First-principles data

Calculations on tetragonal CuBe₂GaTe₄ in I-42m with DFT-HSE06 yield a calculated minimum direct energy gap of 2.33 eV.

With DFT-PBEsol, we obtain for the orthorhombic strontium plumbate (121) surface in Pnma a specific surface energy of 0.92 J/m².